Computed values

When tetragonal SrAuO2 (space group P4/mmm) is calculated with r²SCAN, the incompressibility is 112 GPa.
We ran PBEsol on orthorhombic CsY2Br7 (space group Cmmm) and found that its V/N is 35.0 A^3/atom.